Relaxed structures from a DFT study of these cases:
- bulk polar (Pca21) Hf0.5Zr0.5O2; ordered alloy, stress-free
- bulk bcc Mo; stress-free
- a shorted capacitor of polar (Pca21) Hf0.5Zr0.5O2 (001) between Mo(110) electrodes; 8 cation planes thick, ordered alloy, bcc Mo strained to fit the film, abrupt single-domain model

They can include metastable forms, forms that only their symmetry keeps from distorting, and reference structures, such as a clean host or a free molecule. Many lattices were held, and may come from another functional. Learned potentials proposed many of the starting structures, and made any amorphous part.

A periodic stack of film and electrode (11 Al, 24 Hf, 44 Mo, 96 O and 24 Zr atoms), relaxed in r2SCAN+rVV10 with its third lattice vector free:
199
Lattice="5.2453 0 0 0.0046 15.1053 0 -1.5276 6.9798 31.6493" pbc="T T T"
Hf 5.148 5.006 0.017
O 0.85 1.563 0.591
O 3.441 6 0.629
O 3.431 11.041 0.656
O 3.538 0.993 0.809
O 0.873 6.576 0.831
O 0.805 11.613 0.752
O 1.464 3.947 1.049
O 4.044 8.594 1.129
O 1.405 9.066 1.145
O 4.098 3.616 1.183
O 4.048 13.626 1.168
O 1.407 14.106 1.17
Hf 0.198 2.547 2.372
Zr 2.769 5.01 2.4
Hf 0.186 7.69 2.448
Zr 2.799 10.052 2.404
Hf 0.198 12.692 2.433
Zr 2.828 15.005 2.465
O 1.937 1.603 3.16
O 4.53 6.016 3.18
O 1.912 6.653 3.235
O 4.563 11.042 3.21
O 1.942 11.71 3.214
O 4.568 0.966 3.266
O 1.171 3.954 3.628
O 3.811 3.651 3.684
O 3.851 8.679 3.688
O 1.22 9.036 3.702
O 3.883 13.683 3.736
O 1.232 14.055 3.733
Zr 2.49 2.611 4.939
Hf -0.151 4.967 4.922
Zr 2.486 7.663 4.973
Hf -0.143 10.015 4.964
Zr 2.482 12.692 4.999
Hf -0.133 15.03 5.001
O 0.741 1.593 5.744
O 3.368 5.969 5.703
O 0.721 6.637 5.719
O 3.36 11.005 5.717
O 3.365 16.037 5.735
O 0.731 11.679 5.759
O 4.079 3.606 6.224
O 1.433 3.978 6.198
O 4.069 8.652 6.231
O 1.424 9.022 6.235
O 4.067 13.678 6.283
O 1.427 14.054 6.281
Hf 0.191 2.625 7.486
Zr 2.812 4.974 7.475
Hf 0.184 7.661 7.48
Zr 2.802 10.025 7.502
Hf 0.199 12.708 7.531
Zr 2.82 15.053 7.53
O 1.937 6.671 8.21
O 1.939 16.739 8.25
O 4.557 5.995 8.26
O 4.567 11.035 8.259
O 1.936 11.717 8.273
O 4.566 16.072 8.306
O 3.865 3.615 8.766
O 1.226 3.987 8.756
O 3.864 8.661 8.753
O 1.217 9.026 8.758
O 3.874 13.692 8.828
O 1.23 14.07 8.831
Zr 2.494 2.606 10.035
Hf -0.142 4.953 10.012
Zr 2.487 7.651 9.998
Hf -0.139 10.02 10.019
Zr 2.472 12.71 10.08
Hf -0.151 15.031 10.081
O 3.344 10.998 10.736
O 3.366 5.966 10.769
O 0.733 6.625 10.765
O 3.366 16.034 10.841
O 0.739 16.703 10.805
O 0.73 11.678 10.853
O 4.076 3.6 11.307
O 1.43 3.968 11.293
O 4.061 8.655 11.266
O 1.42 9.002 11.264
O 4.062 13.673 11.392
O 1.419 14.066 11.394
Zr 2.809 4.971 12.542
Hf 0.158 7.654 12.505
Zr 2.761 10.033 12.521
Hf 0.214 12.724 12.642
Hf 0.197 17.706 12.563
Zr 2.837 15.044 12.658
O 4.544 6.01 13.335
O 1.898 6.632 13.289
O 4.535 11.034 13.284
O 1.949 16.747 13.334
O 1.947 11.722 13.357
O 4.596 16.055 13.413
O 3.872 3.634 13.835
O 1.217 3.973 13.826
O 3.802 8.656 13.768
O 1.172 9.001 13.77
O 3.91 13.66 13.976
O 1.264 14.102 13.974
Hf -0.224 9.975 15.007
Hf -0.129 4.967 15.08
Zr 2.425 7.607 15.065
Zr 2.517 17.78 15.104
Zr 2.42 12.718 15.215
Hf -0.197 15.008 15.247
O 0.733 11.63 15.792
O 3.45 16.13 15.844
O 3.424 5.974 15.892
O 0.766 6.595 15.905
O 3.464 11.114 16.003
O 0.932 16.54 16.099
O 3.864 8.663 16.238
O 1.484 4.028 16.347
O 1.248 9.058 16.251
O 4.196 18.636 16.366
O 3.802 13.797 16.576
O 1.177 13.928 16.572
Hf -0.039 7.711 17.456
Hf -0.156 12.423 17.52
Zr 2.402 15.356 17.482
Zr 3.066 4.734 17.713
Zr 2.595 9.948 17.658
Hf 0.398 17.916 17.722
O 2.403 17.422 18.199
O 0.92 10.886 18.446
O 4.152 6.337 18.484
O 3.46 11.721 18.503
O 1.557 8.124 18.583
O 4.119 9.054 18.671
Al -0.109 16.093 19.998
Al 2.296 17.313 20.071
Al 1.629 4.924 20.175
Al 0.533 13.503 20.171
Al 2.893 14.691 20.234
Al -0.654 18.707 20.19
Al 4.118 6.304 20.294
Al 1.46 7.807 20.345
Al 0.939 10.779 20.272
Al 3.437 12.024 20.274
Al 3.915 9.16 20.423
Mo 3.781 16.817 22.239
Mo 0.46 5.833 22.305
Mo 2.404 9.991 22.306
Mo 1.931 12.728 22.295
Mo -0.944 14.095 22.323
Mo 1.384 15.474 22.28
Mo 0.939 18.183 22.277
Mo 3.295 19.559 22.305
Mo 2.893 7.232 22.361
Mo 0.07 8.583 22.396
Mo -0.456 11.337 22.359
Mo -0.007 16.143 24.448
Mo 2.374 17.504 24.448
Mo -0.479 18.858 24.436
Mo 1.916 20.256 24.447
Mo -0.94 6.529 24.478
Mo 1.445 7.905 24.511
Mo 3.815 9.281 24.517
Mo 0.982 10.664 24.487
Mo 3.367 12.042 24.488
Mo 0.489 13.413 24.493
Mo 2.849 14.78 24.476
Mo 0.946 18.176 26.608
Mo 3.366 19.554 26.617
Mo 0.49 20.913 26.627
Mo 2.856 7.207 26.683
Mo 0.008 8.601 26.682
Mo 2.394 9.932 26.705
Mo -0.483 11.316 26.651
Mo 1.904 12.695 26.665
Mo -0.929 14.128 26.684
Mo 1.437 15.47 26.671
Mo 3.802 16.811 26.691
Mo -0.84 6.543 28.659
Mo 3.381 12.035 28.749
Mo 0.587 13.358 28.692
Mo 2.358 17.579 28.749
Mo 1.888 20.14 28.665
Mo 0.899 10.531 28.847
Mo 1.484 7.792 28.915
Mo 3.667 9.137 28.934
Mo 2.853 14.658 28.923
Mo 0.003 16.292 28.872
Mo -0.546 18.848 28.876
O -0.176 11.995 30.113
O 2.608 10.713 30.251
O 1.872 16.168 30.262
O -0.811 20.419 30.394
O 1.79 21.306 30.431
O -0.886 15.312 30.475
Zr 0.933 14.636 31.539
Zr 0.913 19.685 31.545
Hf 3.551 21.971 31.516
Zr 1.095 9.505 31.593
Hf 3.564 16.987 31.565

A periodic stack of film and electrode (11 Al, 24 Hf, 44 Mo, 96 O and 24 Zr atoms), relaxed in r2SCAN+rVV10 with its third lattice vector free:
199
Lattice="5.2453 0 0 0.0046 15.1053 0 0.637 -7.3376 31.5969" pbc="T T T"
Hf 5.116 9.941 0.052
O 3.411 5.963 0.576
O 3.419 0.847 0.73
O 0.755 1.453 0.665
O 0.783 6.631 0.701
O 3.347 10.936 0.733
O 0.783 11.591 0.803
O 4.028 3.521 0.997
O 1.382 3.933 1.014
O 4.024 8.552 1.224
O 4.024 13.535 1.244
O 1.385 14.008 1.183
O 1.383 8.98 1.296
Hf 0.13 2.541 2.381
Zr 2.77 4.952 2.367
Zr 2.786 -0.129 2.513
Hf 0.177 7.624 2.519
Zr 2.796 9.973 2.535
Hf 0.194 12.618 2.527
O 1.895 1.591 3.118
O 4.538 5.903 3.121
O 4.541 0.892 3.208
O 1.924 6.609 3.178
O 4.573 10.942 3.248
O 1.942 11.665 3.253
O 3.814 3.556 3.609
O 1.173 3.929 3.615
O 3.867 8.573 3.763
O 1.222 8.971 3.788
O 3.867 13.617 3.765
O 1.222 14.02 3.752
Zr 2.447 2.564 4.942
Hf 5.072 4.902 4.933
Hf 5.069 -0.125 5.023
Zr 2.454 7.593 5.034
Hf 5.085 9.937 5.054
Zr 2.467 12.641 5.062
O 3.324 5.871 5.649
O 3.297 0.848 5.663
O 0.691 1.579 5.679
O 0.671 6.599 5.685
O 3.324 10.918 5.731
O 0.697 11.637 5.76
O 4.032 3.529 6.192
O 1.386 3.944 6.193
O 1.377 -1.091 6.288
O 4.024 8.564 6.293
O 1.383 8.964 6.297
O 4.032 13.612 6.292
Hf 0.168 2.582 7.493
Zr 2.79 4.91 7.497
Hf 0.17 7.598 7.543
Zr 2.79 -0.101 7.552
Zr 2.789 9.949 7.568
Hf 0.173 12.654 7.564
O 4.574 0.868 8.196
O 1.93 1.623 8.174
O 4.554 5.897 8.204
O 1.944 6.639 8.178
O 4.556 10.951 8.274
O 1.927 11.663 8.26
O 3.862 -1.488 8.809
O 1.222 -1.085 8.813
O 3.859 3.537 8.752
O 1.213 3.959 8.754
O 3.865 8.576 8.815
O 1.22 8.973 8.813
Zr 2.437 2.578 10.046
Hf 5.061 4.904 10.037
Hf 5.071 -0.116 10.064
Zr 2.448 7.585 10.072
Hf 5.085 9.936 10.072
Zr 2.47 12.648 10.094
O 3.278 0.827 10.668
O 0.659 1.611 10.701
O 3.291 5.861 10.695
O 0.649 6.637 10.708
O 3.35 10.933 10.801
O 0.705 11.622 10.819
O 4.03 -1.499 11.335
O 1.377 -1.088 11.326
O 4.001 3.532 11.3
O 1.357 3.967 11.301
O 4.028 8.581 11.342
O 1.383 8.978 11.346
Hf 5.435 -2.448 12.603
Zr 2.791 -0.071 12.584
Hf 5.412 2.601 12.569
Zr 2.788 4.907 12.593
Hf 5.414 7.597 12.587
Zr 2.796 9.934 12.602
O 1.964 1.677 13.147
O 4.617 0.828 13.153
O 4.58 5.871 13.195
O 1.962 6.69 13.162
O 1.954 11.666 13.276
O 4.499 11.028 13.522
O 3.919 -1.478 13.845
O 1.271 -1.092 13.835
O 3.872 3.511 13.842
O 1.22 3.985 13.849
O 3.883 8.586 13.874
O 1.239 9.001 13.894
Zr 2.57 -2.453 15.087
Hf 5.058 -0.077 15.062
Zr 2.389 2.609 15.122
Hf 5.013 4.898 15.11
Zr 2.402 7.518 15.112
Hf 5.085 9.864 15.163
O 3.219 0.807 15.528
O 0.6 1.655 15.594
O 3.183 5.765 15.575
O 0.575 6.663 15.677
O 1.05 -3.663 15.805
O 1.36 -1.18 16.26
O 4.002 -1.398 16.445
O 3.911 3.489 16.409
O 1.204 4.011 16.424
O 3.896 8.567 16.371
O 3.827 11.186 16.369
O 1.315 8.901 16.514
Hf 5.446 -2.569 17.371
Zr 2.697 0 17.557
Hf 5.346 2.574 17.607
Zr 2.742 4.728 17.704
Hf 5.295 7.611 17.664
Zr 2.766 9.853 17.685
O 2.013 1.889 17.865
O 4.588 0.75 17.966
O 4.084 6.116 18.065
O 1.652 -3.706 18.423
O 1.442 6.269 18.429
O 1.152 -1.156 18.678
Mo 1.99 2.216 20.022
Mo 4.715 0.807 20.079
Mo 1.304 7.635 20.141
Mo 0.692 10.271 20.063
Mo 3.025 -3.344 20.155
Mo 4.328 3.505 20.189
Mo 1.414 4.872 20.162
Mo 3.999 6.254 20.192
Mo 3.683 8.966 20.163
Mo 5.235 -1.992 20.299
Mo 2.399 -0.612 20.325
Mo 4.435 -4.069 22.297
Mo 1.53 -2.713 22.332
Mo 3.9 -1.298 22.332
Mo 1.007 0.106 22.314
Mo 3.411 1.469 22.293
Mo 0.578 2.811 22.286
Mo 2.945 4.189 22.311
Mo 5.371 5.589 22.297
Mo 2.526 6.939 22.306
Mo 4.938 8.309 22.319
Mo 2.049 9.705 22.288
Mo 0.585 -4.745 24.5
Mo 2.978 -3.366 24.495
Mo 5.338 -2.005 24.501
Mo 2.459 -0.605 24.508
Mo 4.835 0.764 24.482
Mo 1.983 2.125 24.477
Mo 4.38 3.525 24.492
Mo 1.567 4.875 24.493
Mo 3.954 6.261 24.48
Mo 1.095 7.638 24.475
Mo 3.477 9.001 24.491
Mo 3.422 1.484 26.638
Mo 2.952 4.195 26.604
Mo 2.553 6.943 26.628
Mo 1.985 -5.397 26.656
Mo 4.381 -4.079 26.717
Mo 1.521 -2.684 26.663
Mo 3.878 -1.328 26.667
Mo 1.017 0.031 26.66
Mo 0.55 2.843 26.659
Mo 5.379 5.564 26.686
Mo 4.905 8.329 26.663
Al 1.816 1.698 28.629
Al 4.612 0.374 28.728
Al 3.84 6.044 28.716
Al 1.126 7.402 28.684
Al 3.366 -6.213 28.788
Al 5.167 -2.345 28.797
Al 2.733 -3.637 28.887
Al 2.238 -1.02 28.878
Al 4.249 3.076 28.94
Al 5.724 -5.084 29
Al 1.264 4.769 28.956
O 2.988 4.383 29.55
O 5.448 3.848 30.04
O 4.456 1.46 30.194
O 1.437 6.315 30.182
O 1.873 1.727 30.391
O 4.129 6.632 30.376
Zr 3.073 -4.917 31.545
Zr 3.082 0.391 31.548
Hf 5.76 -2.321 31.569
Zr 3.109 5.28 31.589
Hf 5.667 7.524 31.575
